GGA-PBEsol gives Ca2HfTeO6 (space group C2/m) (remark: doubtful: it includes the strain energy of another functional's geometry) a formation energy of -2.6 eV/atom.

PBE+D4 predicts that In2AlPSb2 (space group P3m1) has a formation energy of -0.1 eV/atom.

PET-OMat-S (machine-learned potential) gives W4Mo (space group R-3m) a formation energy of 0.0 eV/atom.

PET-OMat-S+D3(BJ) (machine-learned potential) predicts that Be2AsI (space group P3m1) has a formation energy of -0.1 eV/atom.

GGA-PBE gives GaBAl4N6 (space group Cm) (remark: doubtful: it includes the strain energy of another functional's geometry) a formation energy of -1.0 eV/atom.

GGA-PBE predicts that Sn5GePb4 (space group Imm2) has a formation energy of 0.2 eV/atom.

SevenNet-l3i5 (machine-learned potential) gives titanium niobium oxide (TiNbO4) (space group P-4m2) a formation energy of -2.6 eV/atom.

PBEsol+D3(BJ) gives indium gallium sulfide (InGaS2) (space group R3m) a formation energy of -0.6 eV/atom.